When gaseous LaO (name: lanthanum monoxide) is calculated with CCSD(T)//ωB97X-D3(BJ) (remark: not checked against measurements; the ion may have a lower form), the adiabatic electron affinity is 1.02 eV and the anion vertical detachment energy is 1.10 eV. We ran B2GP-PLYP-D3(BJ)//ωB97X-D3(BJ) on gaseous CoH(CO)2 (name: dicarbonylhydridocobalt) (remark: not checked against measurements; the double hybrid and the other functionals disagree; spin-contaminated) and found that its adiabatic electron affinity is 0.46 eV and its anion vertical detachment energy is 1.18 eV. We ran CCSD(T)//ωB97X-D3(BJ) on gaseous SeHMe (name: hydrido(methyl)selenium) (remark: not checked against measurements; the ion is at best metastable) and found that its adiabatic electron affinity (the anion is in loosely held pieces) is -0.48 eV. We ran PBE0-D3(BJ)//ωB97X-D3(BJ) on gaseous SbH(NHMe)2 (name: hydridobis(methylamido)antimony) (remark: not checked against measurements; the ion is at best metastable) and found that its adiabatic electron affinity is -0.19 eV and its anion vertical detachment energy is 0.95 eV. We ran PBE0-D3(BJ)//ωB97X-D3(BJ) on gaseous SnH3(NHMe) (name: trihydrido(methylamido)tin) (remark: not checked against measurements; the ion is at best metastable) and found that its adiabatic electron affinity is -0.21 eV and its anion vertical detachment energy is 1.07 eV. We ran B2GP-PLYP-D3(BJ)//ωB97X-D3(BJ) on gaseous Si(CF3)2 (name: bis(trifluoromethyl)silicon) and found that its adiabatic electron affinity is 2.37 eV. We ran B2GP-PLYP-D3(BJ)//ωB97X-D3(BJ) on gaseous NbCl2 (name: niobium dichloride) (remark: not checked against measurements; a ground state's spin is unsure) and found that its adiabatic electron affinity is 1.31 eV and its anion vertical detachment energy is 1.34 eV. When gaseous SeF3 (name: selenium trifluoride) is calculated with B2GP-PLYP-D3(BJ)//ωB97X-D3(BJ), the adiabatic electron affinity is 3.17 eV. When gaseous CS (name: carbon monosulfide) is calculated with ωB97M-V//ωB97X-D3(BJ) (remark: not checked against measurements), the adiabatic electron affinity is 0.07 eV and the anion vertical detachment energy is 0.27 eV. When gaseous SiH(iBu) (name: hydrido(isobutyl)silicon) is calculated with ωB97M-V//ωB97X-D3(BJ) (remark: not checked against measurements), the adiabatic electron affinity is 0.70 eV. We ran ωB97M-V//ωB97X-D3(BJ) on gaseous CF3CCCF2CF2 (remark: not checked against measurements) and found that its adiabatic electron affinity (the anion is rearranged) is 2.86 eV. We ran ωB97M-V//ωB97X-D3(BJ) on gaseous HfCl3(py) (name: trichloro(pyridine)hafnium) (remark: not checked against measurements) and found that its adiabatic electron affinity (the anion is rearranged) is 2.17 eV.